Computed values

sodium indate [R-3m]
functional: HSE06+D3
mean atomic volume: 11.9 Å³/atom

ordered Hg0.25Zn0.75S [Pmn21]
functional: r2SCAN+rVV10
shear modulus: 28 GPa
Young's modulus of elasticity: 75 GPa

TlBa3N [C2/m], (110) surface plane
functional: r2SCAN meta-GGA
E_surf: 0.34 J m⁻²

AlCu2Ni2La [Cmmm]
functional: r2SCAN meta-GGA
shear modulus: 47 GPa
Young's modulus of elasticity: 123 GPa

Co2Al3 [I4/mmm]
functional: r2SCAN+rVV10
ρ_calc: 5.45 g cm⁻³
energy above the convex hull of competing phases: 19 meV per atom
cohesive energy: 4.70 eV atom⁻¹
electronic DOS g(EF): 0.24 per eV per atom

TaTiC2 [R-3m]
functional: r2SCAN+rVV10
formation enthalpy: -0.93 eV atom⁻¹

Ti4O [P312]
functional: r2SCAN meta-GGA
mean atomic volume: 14.3 Å³/atom

Pt2Ge5 [C2/c], (100) surface plane
functional: r2SCAN meta-GGA
E_surf: 0.44 J m⁻²

Zr6Pb2O [P4/mnc]
functional: r2SCAN, harmonic
lowest zone-center optical phonon frequency from r2SCAN (imaginary modes shown as negative): 51 cm⁻¹
largest vibrational wavenumber at the Brillouin-zone centre (r2SCAN, LO shift omitted): 414 cm⁻¹
ω_min at cell-doubling q-points (r2SCAN, negative if imaginary): 25 cm⁻¹
phonon ω_min (r2SCAN, negative if imaginary, else 0): 0 cm⁻¹
highest frequency in the r²SCAN phonon dispersion: 418 cm⁻¹
avg. phonon freq. (DFT, r2SCAN): 159 cm⁻¹

ThGe [Pnma]
functional: r2SCAN meta-GGA
formation enthalpy: -0.81 eV atom⁻¹

ordered MgSe0.8S0.2 [R-3m]
functional: r2SCAN+rVV10
mean atomic volume: 19.7 Å³/atom

Zn2GeTe4 [I-42m]
functional: r2SCAN meta-GGA
ρ_calc: 5.46 g cm⁻³
energy above the convex hull of competing phases: 13 meV per atom
cohesive energy: 2.61 eV atom⁻¹

SnCsSe3 [P-1]
functional: r2SCAN meta-GGA
formation enthalpy: -0.82 eV atom⁻¹

Pd7W [Fm-3m], (100) surface plane
functional: r2SCAN meta-GGA
E_surf: 1.81 J m⁻²

CuMn2O6 [P-31m], (10-11) surface
functional: r2SCAN+U+rVV10
work function φ: 7.19 eV

Au12Pd5Ca2 [R-3m], (10-11) surface plane
functional: RPBE
ΔE_CO* (RPBE): -1.22 eV

V6O11 [P-1]
functional: r2SCAN+U (on a learned potential's structures, which DFT didn't relax again where its forces were small, with any size correction from that potential's own relaxations)
diffusion barrier of interstitial hydrogen along the most favourable path: 1.113 eV

SnAg2Te2S [Cmc21], H(i) center
functional: the study of a defect (r2SCAN+rVV10, against HSE06's band edges)
defect formation energy E_f (EF at midgap, most favorable chemical potentials): 1.34 eV

Co4Ti3Mg [R-3m], (11-20) surface plane
functional: RPBE
DFT-RPBE adsorption energy Ead of molecularly adsorbed N2: -1.05 eV

Zr4Sr23TlO32 [Cmmm]
functional: r2SCAN0
theoretical electronic band gap: 1.67 eV

HfPtAl [P-62m]
functional: a learned potential, on slabs that it relaxed and DFT didn't
area-weighted surface energy of the Wulff shape (MLIP-relaxed slabs, no DFT relaxation): 2.21 J m⁻²
Wulff area fraction of the main facet family from slabs relaxed with a machine-learning potential but not with DFT: 45.4 %
flatness of the Wulff polyhedron based on surface slabs relaxed only with a machine-learned force field: 1.01
elongation of the Wulff construction from slabs optimized with a machine learning interatomic potential but not with DFT: 1
sphericity of the equilibrium crystal shape from slabs relaxed with a machine-learning potential rather than DFT: 0.97

Rh2CdSi [P4/mmm], (110) surface
functional: r2SCAN meta-GGA
E_surf: 1.64 J m⁻²

ZrSc2N3 [P2/m]
functional: r2SCAN+rVV10
magnetization M: 0.00 μ_B/atom

Ga3Cu3Te4Se2 [C2], Au(Cu) center
functional: the study of a defect (r2SCAN+rVV10, against HSE06's band edges)
defect formation energy E_f (EF at midgap, most favorable chemical potentials): 0.36 eV